Computed values

Compound	Space group	Case	Theory	Remark	Vacuum work function [eV]
SrMgLaIn	-	(110) film, about 14 Å thick, with Pb for the outermost In	HSE06	-	3.30
tetragonal Ir$_{2}$Rh	I4/mmm, #139	(1 0 1)-oriented surface, 10.5 Å film	r²SCAN	-	5.03
cubic VCo$_{3}$	Pm$\bar{3}$m, #221	(3 1 1)-oriented surface, 6.3 Å film	PBEsol	doubtful	4.53
LaIrAl	-	slab model of the (010) surface, about 8 Å thick (on the ordered crystal's own axes), with Sb for the outermost Al	vdW-DF-cx	-	3.15
La3Cu	Imm2	(100) surface, 3.6 Å film	PBEsol	-	2.96
hexagonal MoZn$_{3}$	P6$_{3}$/mmc, #194	(0001)-oriented surface, 11.1 Å film	r²SCAN	-	4.56
orthorhombic ZrPd$_{2}$Cu	Pmmn, #59	(1 0 0)-oriented surface, 9.1 Å film	rev-vdW-DF2	-	4.59
monoclinic Pt$_{5}$P$_{2}$	C2/c, #15	(0 0 1)-oriented surface, 7.3 Å film	r²SCAN	-	5.15
CaLa	-	slab model of the (110) surface, about 10 Å thick ({100} on the underlying cubic axes), with Li for the outermost Ca	optB88-vdW	-	2.27
tetragonal AlHfIr2Sr (100) surface	I-4m2	12.7-Å-thick slab	HLE17	-	3.99
tetragonal LaTa$_{2}$Fe$_{3}$	P4/mmm, #123	(1 1 0)-oriented surface, 6.4 Å film	r²SCAN	-	3.60
tetragonal CaRhSiN	P4/nmm, #129	(1 0 0)-oriented surface, 5.8 Å film	r2SCAN+D3(BJ)	doubtful	3.71
tetragonal NbAu$_{2}$Ag	P4/mmm, #123	(1 1 0)-oriented surface, 8.1 Å film	PBEsol	-	4.63
Hf2Ta2C3	C2/m	(001) surface, 10.6 Å film	PBEsol	-	3.95
trigonal Ca$_{2}$Ni$_{3}$CuSi$_{2}$	P3m1, #156	(11$\bar{2}$0)-oriented surface, 7.9 Å film	PBEsol	-	4.00
tetragonal UNi$_{2}$P$_{2}$	I4/mmm, #139	(1 0 0)-oriented surface, 7.4 Å film	r²SCAN	doubtful: the cell isn't fully relaxed	3.71
Ti4MoC4	I4/m	(100) surface, 13.5 Å film	PBEsol	-	3.87
tetragonal YPt$_{3}$P	I4mm, #107	(1 0 0)-oriented surface, 7.9 Å film	MS1	-	4.07
LaPdGe$_{2}$Si	-	slab model of the (100) surface, about 11 Å thick (on the ordered crystal's own axes)	PBEsol	-	3.98
orthorhombic Ta$_{3}$W$_{2}$Mo$_{3}$	Immm, #71	(0 1 0)-oriented surface, 4.5 Å film	r²SCAN	-	4.60
orthorhombic Sc$_{7}$Ge$_{2}$Te$_{2}$	Imm2, #44	(0 1 0)-oriented surface, 13.7 Å film	HSE06	-	3.71
monoclinic Pt$_{4}$S$_{5}$Te$_{3}$	Pm, #6	2D form, 2 layers	r2SCAN+D3(BJ)-ATM+SOC	doubtful	4.50
rhombohedral Ca$_{2}$Mg$_{4}$Zn	R$\bar{3}$m, #166	(0001)-oriented surface, 7.4 Å film	LDA	doubtful	3.78
tetragonal Nb$_{4}$O$_{5}$	P4$_{2}$/nmc, #137	(0 0 1)-oriented surface, 7.2 Å film	r²SCAN	-	4.14
orthorhombic Ta$_{5}$Sn	Cmmm, #65	(0 1 0)-oriented surface, 20.5 Å film	MS-B86bl	-	4.84
tetragonal HfTaAu	P4/nmm, #129	(1 0 0)-oriented surface, 5.1 Å film	optB88-vdW	-	4.02
monoclinic Ni$_{5}$Ge	C2/m, #12	(1 0 0)-oriented surface, 7.4 Å film	HSE06	doubtful: the run may have ended in a false, metastable or unconverged electronic or spin state	4.05
tetragonal CaPd$_{2}$PAs	I4mm, #107	(1 0 0)-oriented surface, 6.3 Å film	PBEsol	-	4.06
orthorhombic YWN$_{2}$	Pnma, #62	(0 0 1)-oriented surface, 10.4 Å film	HISS	doubtful	4.15
tetragonal LaNi$_{4}$In$_{6}$	I$\bar{4}$2m, #121	(0 0 1)-oriented surface, 9.5 Å film	HISS	-	4.37
Ti2SnN	P63/mmc	(11-20) surface, 6.3 Å film	LDA	-	3.94
tetragonal BaRhGe$_{3}$	I4mm, #107	(1 0 0)-oriented surface, 11.3 Å film	HSE06	-	3.55